First-principles data

La4Zr3O12 [R-3] by PBEsol -> V/N 13.5 Å3/atom
MgLiSn(1 1 0) surface [#216], 11.2 Å film by PBEsol -> D(E) averaged from about 0.2 eV below to about 0.2 eV above EF 0.421 states/eV per atom
C14 zirconium dialuminide, Zn replacing Al (site 1 of 2), 1 in 24 by PBEsol -> D(E) averaged from about 0.4 eV below to about 0.4 eV above EF 0.407 states/eV per atom
CdZn2O3 [P3m1], La substituting for Cd, 1 in 4 by PBE+D3 (remark: doubtful: it includes the strain energy of another functional's geometry) -> energy of substitution -4.21 eV
TaNbO₅ [#11] by LDA (remark: doubtful: it includes the strain energy of another functional's geometry) -> enthalpy of formation -3.12 eV atom⁻¹
Si2CGe [Pmn21] by PBEsol -> V/N 14.7 Å3/atom
silver arsenide (Ag₃As) [#194], (0001)-oriented surface, 9.6 Å film by PBE -> ⟨dNN⟩ 2.890 Å, separation of the film's two opposite outermost atomic planes 7.188 Å, min. internuclear distance 2.877 Å
In₂NP(112̄0) surface [#156], 3.8 Å film by PBEsol -> ⟨dNN⟩ 2.152 Å, separation of the film's two opposite outermost atomic planes 3.022 Å, min. internuclear distance 2.044 Å
ordered Sn₀.₅Ge₀.₂₅Si₀.₂₅O₂ [#35], neutral interstitial O, 24-atom cell by LDA -> calculated maximum gap around the Fermi energy 1.993 eV, calculated occupied-unoccupied gap 1.993 eV
YBiCl₆ [#123] by LDA -> V/N 36.4 Å3/atom
Sr₂HfGeO₆ [#225] by PBE -> effective mass of electrons 0.37 mₑ
ordered Hf₀.₅Zr₀.₅S₁.₅Te₀.₅ [#156], Ta replacing Hf, 1 in 4 by vdW-DF (remark: doubtful: it includes the strain energy of another functional's geometry) -> energy of substitution 2.48 eV